Ni₄PdSc [#216], +3% [110] uniaxial strain
functional: HSE06
mean atomic volume: 12.8 Å³/atom

ordered CdS₀.₂₅Te₀.₇₅ [#160]
functional: PBEsol
mean atomic volume: 31.6 Å³/atom

TiAu5 [Cmmm], at 20 GPa
functional: r²SCAN
mean atomic volume: 15.7 Å³/atom

CrNi4 [I4/m]
functional: LDA
mean atomic volume: 10.1 Å³/atom

SnNbZr [#139]
functional: MS0
mean atomic volume: 20.9 Å³/atom

Cu₂CaSi [#194]
functional: HSE06
mean atomic volume: 18.2 Å³/atom

CdRb₂F₂I₂ [#139], under biaxial strain of -1% in the (001) plane
functional: r²SCAN
mean atomic volume: 28.4 Å³/atom

In₂CdSiO₆ [#148]
functional: SevenNet-l3i5 (machine-learned potential)
mean atomic volume: 11.8 Å³/atom

NbCa₅O₆ [#12], +1.2% [100] uniaxial strain
functional: r²SCAN
mean atomic volume: 13.1 Å³/atom

NbRb₂SeBr₃Cl₂ [#42]
functional: mBEEF
mean atomic volume: 33.4 Å³/atom

ordered YSi₀.₅Ge₀.₅ [#38]
functional: GAM
mean atomic volume: 21.5 Å³/atom

Zr4SeS [C2/m]
functional: PET-MAD-S 1.6 (machine-learned potential)
mean atomic volume: 21.3 Å³/atom

Ir₄YSr [#216]
functional: rVV10
mean atomic volume: 19.3 Å³/atom

Ga2AlBSb4 [I-42m]
functional: r²SCAN
mean atomic volume: 25.9 Å³/atom

ordered Cd₀.₆Hg₀.₄Se [#160]
functional: PET-OMat-S (machine-learned potential)
mean atomic volume: 30.3 Å³/atom

ordered Zn₀.₅Hg₀.₅Te [#156]
functional: r²SCAN
mean atomic volume: 32.0 Å³/atom